Calculated properties

DFT-LDA predicts that CsSrCl<sub>3</sub> (space group P1, triclinic) (remark: doubtful: it includes the strain energy of another functional's geometry) has a formation energy per atom of -2.44 eV atom⁻¹.
DFT (PBEsol) gives In<sub>6</sub>P<sub>2</sub>As<sub>3</sub>Sb (space group P3m1, trigonal) a formation energy per atom of -0.04 eV atom⁻¹.
SevenNet-0 (machine-learned potential) gives WAl<sub>12</sub> (space group Im-3, cubic) a formation energy per atom of -0.12 eV atom⁻¹.
optB88-vdW predicts that Y2CoAg (space group P4/mmm) has a formation energy per atom of -0.31 eV atom⁻¹.
PBE+U gives Ba3MnNbO7 (space group Aea2) a formation energy per atom of -2.98 eV atom⁻¹.
DFT-LDA gives KScSn<sub>2</sub>O<sub>6</sub> (space group P4/mmm, tetragonal) (remark: doubtful: it includes the strain energy of another functional's geometry) a formation energy per atom of -2.16 eV atom⁻¹.
WC predicts that Pt8GeSi7 (space group Pm) (remark: doubtful: it includes the strain energy of another functional's geometry) has a formation energy per atom of -0.67 eV atom⁻¹.
MACE-MPA-0 (machine-learned potential) predicts that ScAlBN3 (space group P3m1) has a formation energy per atom of -1.01 eV atom⁻¹.
PBE+D3(BJ) gives WMo2ReS8 (space group P-6m2) a formation energy per atom of -0.85 eV atom⁻¹.
DFT-LDA gives ScAlN2 (space group C2/m) (remark: doubtful: it includes the strain energy of another functional's geometry) a formation energy per atom of -1.90 eV atom⁻¹.
WC gives ordered BeZn<sub>0.5</sub>Cd<sub>1.5</sub>Se<sub>3</sub> (space group P1, triclinic) (remark: doubtful: it includes the strain energy of another functional's geometry) a formation energy per atom of -0.63 eV atom⁻¹.
DFT (PBE) gives TiO<sub>2</sub> (space group P6<sub>3</sub>/mmc, hexagonal) a formation energy per atom of -3.01 eV atom⁻¹. In the lab, TiO2 (rutile, P42/mnm) shows a formation enthalpy of -944 kJ/mol (298 K).